Computed values

[ωB97X-D3(BJ)] intermediate of the gas-phase reaction Hf(N(CH3)2)3Cp + SiH(NH2)3 → HfH(N(CH3)2)2Cp + Si(NH2)3(N(CH3)2), singlet, with both the old and the new bonds; second reactant: a molecular model of a hydride on nitride; surface modeled: silicon nitride: Si-N bond distance (bond that forms during the reaction) = 1.83 angstrom, Mayer bond order (MBO) of the Si–N bond created during the reaction = 0.85
[ωB97M-V//r2SCAN+rVV10] a-Al₂O₃ (7.2 OH/nm²), (ethylcyclopentadienyl)(pyrrolyl)ruthenium adsorbed, 1.11 nm² supercell (remark: not checked against measurements; one patch of a glass that a learned potential made; the slab has a lower form): molecular adsorption energy, E(surface + molecule) − E(surface) − E(molecule) = -2.09 eV
[r2SCAN] copper (Fm-3m, #225), (111) cleavage through a layer of substitutional Ni on Cu sites, 1 Ni per 4 primitive in-plane unit cells (planar density 4.52 × 10¹⁴ cm⁻²), electrically neutral cell, fracture plane between layers 2.06 Å apart, Ni inside the crystal before fracture: q_Bader(Ni) = -0.08 e, minimum Ni-Cu distance = 2.51 angstrom, expansion perpendicular to the sheet = -0.04 angstrom
[HSE06 + Boltzmann transport with a constant mean free path] Zr₂Be₁₇ (R-3m, #166), structure optimized with r2SCAN (remark: the same calculation in r2SCAN missed its lab check): weak-field ordinary Hall coefficient at 295 K with the magnetic field along the a axis = 1.72 ×10⁻¹⁰ m³/C, low-field ordinary Hall coefficient R_H at 295 K for B ∥ c = 0.487 ×10⁻¹⁰ m³/C, direction-averaged ordinary low-field Hall coefficient R_H at 295 K (negative for electrons) = 1.31 ×10⁻¹⁰ m³/C
[B2GP-PLYP-D3(BJ)//ωB97X-D3(BJ)] the gas-phase dissociation W(CO)4(OH2) → W(CO)4 + H2O (remark: not checked against measurements): bond strength (BDE, 0 K) = 1.21 eV
[DD-PBE0] single Cl-for-O substitution in amorphous-phase InGaZnO₄, O site, original bond lengths 1.96 Å (Zn), 2.03 Å (In), 2.08 Å (In) (remark: a learned potential made the glass; not checked against measurements; one site in one model; the ion has left its site, so it's more like an interstitial near a neutral vacancy): trap depth E_c − E_t (1−/1+) = 0.33 eV
[scalar-relativistic PBE0] lithium–lutetium neutral-atom pair in isolation, lowest-energy spin-unrestricted solution found (remark: unlike r2SCAN's): number of spin-up minus spin-down electrons with the atoms 0.35 Å apart = 2
[ωB97M-V//ωB97X-D3(BJ)] gaseous TiBr, name: titanium monobromide: contribution of titanium 4s atomic orbitals to the molecular orbital that loses an electron on vertical ionization = 71 %, contribution of titanium 3d atomic orbitals to the molecular orbital that loses an electron on vertical ionization = 23 %, portion of the vertically ionised orbital falling outside the shells occupied in the free atoms = 6 %, hole-orbital RMS radius (vertical ionisation) = 1.8 angstrom
[ωB97X-D3(BJ)] gaseous GaCl2(NEtMe)⁻, doublet, anion of: dichloro(ethylmethylamido)gallium: zero-point vibrational energy = 3.045 eV
[LDA] perovskite phase of LaLuO₃, (001) film, -1% epitaxial strain, P21/m structure, pseudocubic cell with a ≤ b (remark: the same calculation in r2SCAN+rVV10 missed its lab check; r2SCAN+rVV10 missed a lab check of how strain shifts anatase's soft mode): soft TO mode frequency for E ∥ a = 135 cm-1, soft-mode wavenumber along b = 92 cm-1, frequency of the c-polarised soft phonon = 135 cm-1, soft-mode share of the a-axis lattice permittivity = 0.20, relative weight of the soft mode in the phonon part of the permittivity (E ∥ b) = 0.32, ratio of the soft-mode dielectric strength to the ionic permittivity along c = 0.19
[r2SCAN+rVV10] wurtzite-type GaN, biaxially strained (0%) (0001) film, monodomain state (remark: not checked against measurements): d33,f along the film normal = 1.96 pm/V
[HSE06 ΔSCF on r2SCAN+rVV10 geometries] amorphous HfO2 with 6.7 OH per nm², F atom (bonded to H; accepting an H bond from O) of intact adsorbed HF, coverage 0.84 per nm² (remark: not checked against measurements; one small patch, and a learned potential made the glass; partly dissociated, with a bond stretched by over 18%; at best metastable, as a reacted form is lower): E_B(F 1s) − E_B(F 1s, F bonded to H in HF gas) = -5.12 eV
[r2SCAN] interstitial O near the interface of SiO2 on Si3N4, 5.5 Å into the amorphous SiO2 from interface 1, bonded to 2 Si at charge 0, bonded to 2 Si at charge -2, Fermi level at the VBM of amorphous Si3N4, against O2 molecules (remark: one site in one model; not converged with the cell's size; its depth differs with its charge; not checked against measurements): E_form(q = -2) = 2.89 eV
[ωB97X-D3(BJ)] the transition state of the gas-phase addition MoO2I2 + HCl → MoO(OH)ClI2, singlet path: H···Cl separation in the bond undergoing cleavage = 1.61 angstrom, breaking-bond H-Cl MBO = 0.44, Mo···Cl separation in the nascent bond = 2.77 angstrom, MBO(Mo···Cl) for the bond being formed = 0.52, H···O separation in the nascent bond = 1.18 angstrom, MBO(H···O) for the bond being formed = 0.48
[r2SCAN+rVV10//rev-vdW-DF2] crystalline Mn(CO)₅I, molecular crystal, space group Cmcm, 2 formula units per primitive cell (remark: the same calculation in rev-vdW-DF2 missed its lab check on differences between like compounds): electronic sublimation energy (no vibrational corrections) = 81.6 kJ mol⁻¹, enthalpy of sublimation at 298 K = 76.8 kJ mol⁻¹
[r2SCAN+rVV10] GaAs(110), with one OH on each top Ga and one H on each top As, etch step *Ga + *AsH + HF(g) + HF(g) → *Ga-F + *AsH-H + HF(g) (HF splitting its H-F bond over Ga and AsH, with a second HF as the proton's relay), 1.35 nm² surface cell (remark: the surface is metastable, as it has a lower form): length of the newly formed Ga-F bond in the product = 1.79 angstrom, length of the newly formed As-H bond in the product = 1.54 angstrom
[PBEsol (partly with r2SCAN force constants) + T-matrix and Boltzmann transport] 4H-carborundum, Mg incorporated on the C sublattice, 4H, C k site, charge state +2, 2 unpaired electrons, off-site Mg, free-carrier scattering neglected, defect concentration 1×10²⁰ cm⁻³ (remark: the same calculation in r2SCAN missed its lab check on dopants that give free carriers; the defect's scattering is probably a little low; leaves out scattering by the defect's spin or reorientation; from a small supercell, whose images affect the defect strongly): ⟨τ_ph-def⁻¹⟩ at 2 THz (IFC perturbation only) = 1.3 ns⁻¹, ⟨τ_ph-def⁻¹⟩ at 3 THz (IFC perturbation only) = 25 ns⁻¹, ⟨τ_ph-def⁻¹⟩ at 4 THz (IFC perturbation only) = 210 ns⁻¹, ⟨τ_ph-def⁻¹⟩ at 6 THz (IFC perturbation only) = 140 ns⁻¹, ⟨τ_ph-def⁻¹⟩ at 8 THz (IFC perturbation only) = 210 ns⁻¹, ⟨τ_ph-def⁻¹⟩ at 12 THz (IFC perturbation only) = 230 ns⁻¹
[RPBE on r2SCAN geometries] Ag atom inserted into amorphous W₂N, relaxed from the largest voids, site-averaged (remark: not checked against measurements; a learned potential made the glass; the glass settled further at some sites): E_sol vs. bulk Ag = 1.51 eV
[PBEsol on r2SCAN geometries] aluminium nitride (F-43m, #216), intrinsic stacking fault (ISF) on (111): electron potential-energy step across the fault, towards the cation face = 0.476 eV
[LDA] cubic rocksalt (B1) ZnO with sodium and gallium substituting 25% and 25% of the cations, respectively, zero stress, one Zn₂₄Na₁₂Ga₁₂O₄₈ special quasirandom structure (SQS) (remark: the same calculation in r2SCAN+rVV10 missed its lab check): energy difference from the wurtzite phase, E − E_wurtzite = -32.7 meV per formula unit
[ωB97M-V//ωB97X-D3(BJ)] gas-phase DEA with rearrangement of the fragment anion (e⁻ + La(CF₃)₂ → La(CF₃)⁻ + CF₃) (remark: not checked against measurements; far from the other functionals; the neutral has a lower form): 0 K thermochemical threshold energy = 1.06 eV
[r2SCAN-D4//ωB97X-D3(BJ)] an intermediate of the gas-phase ligand exchange Ti(N(CH3)2)3Cp + BH3 → TiH(N(CH3)2)2Cp + BH2N(CH3)2, singlet, with both the old and the new bonds (remark: not checked against measurements): H(298 K) − ΣH(free reactants, 298 K) = -166.2 kJ mol⁻¹
[DLPNO-CCSD(T)/CBS//B3LYP-D4 plus ωB97M-V/SMD solvation] aqueous SiHF₂-H + H2O reaction (Si-H cleavage), associative pathway in pure water, 3 extra explicit H2O (remark: this method missed its lab check; a structure keeps a stray imaginary mode): G(adduct intermediate) − G(separated reactants) at 25 °C = 32.7 kJ mol⁻¹
[PBE0-D3(BJ)//ωB97X-D3(BJ)] gaseous FeF2(CO)4, name: tetracarbonyldifluoroiron (remark: not checked against measurements): vertical detachment energy of the rearranged anion = 3.51 eV